HfZrPd4In2 [P-6m2] | SOGGA | D(E) averaged from about 0.2 eV below to about 0.2 eV above E_F 0.601 states/eV per atom
tetragonal Ti5RhPd4 [P4/mmm, #123] | r2SCAN-L | D(E) averaged from about 0.2 eV below to about 0.2 eV above E_F 1.274 states/eV per atom
rhombohedral La2AsTe (10-10) [R-3m, #166], 11.4 Å film | hybrid DFT (HSE06) | D(E) averaged from about 0.2 eV below to about 0.2 eV above E_F 0.407 states/eV per atom
tetragonal LaIr2Al2 (100) [P4/nmm, #129], 10.7 Å film | optB88-vdW (remark: doubtful) | D(E) averaged from about 0.2 eV below to about 0.2 eV above E_F 0.609 states/eV per atom
orthorhombic PuBr3 [Cmcm, #63] | rMS-RPBEl (remark: doubtful) | D(E) averaged from about 0.2 eV below to about 0.2 eV above E_F 2.128 states/eV per atom | spin polarization near the Fermi level 100 %
W3MoN4 [Pmn21], (110) surface, 8.1 Å film | DFT (PBEsol) | D(E) averaged from about 0.2 eV below to about 0.2 eV above E_F 0.684 states/eV per atom
PtAg3Zn4 [P4/mmm], (110) surface, 8.2 Å film | DFT (r2SCAN) (remark: doubtful) | D(E) averaged from about 0.2 eV below to about 0.2 eV above E_F 0.314 states/eV per atom
orthorhombic Ir5RhAl6 (010) [Cmmm, #65], 6.3 Å film | HISS (remark: doubtful) | D(E) averaged from about 0.2 eV below to about 0.2 eV above E_F 0.312 states/eV per atom
rhombohedral Fe6Co [R-3, #148] | DFT (PBEsol) | D(E) averaged from about 0.2 eV below to about 0.2 eV above E_F 0.871 states/eV per atom | spin polarization near the Fermi level 29.25 % | Hill shear modulus 100.3 GPa | Young's modulus (Voigt–Reuss–Hill average) 258.8 GPa | C11 356.4 GPa | C12 140.8 GPa
Co3Si, slab model of the (100) surface, about 8 Å thick, with Ni for the outermost Co | DFT (r2SCAN) | D(E) averaged from about 0.2 eV below to about 0.2 eV above E_F 0.770 states/eV per atom | spin polarization near the Fermi level -56.50 % | largest atomic spin magnetic moment 1.664 μB
cubic Mg2RhAu [Fm-3m, #225] | DFT (PBEsol) | D(E) averaged from about 0.2 eV below to about 0.2 eV above E_F 0.486 states/eV per atom | mean magnitude of the group velocity on the Fermi surface 5.982 10⁵ m/s
Ca4Al2N, (110) film, about 8 Å thick (on the ordered crystal's own axes) | MGGAC | D(E) averaged from about 0.2 eV below to about 0.2 eV above E_F 0.330 states/eV per atom